Computed values

Q: What does a learned potential give for glassy Si0.92Ti0.08OxNy (N/(N+O) = 0.26)?
A: The density is 2.551 g/cm³, the atom density is 74.557 atoms/nm³ and the ⟨CN_cation⟩ is 4.050.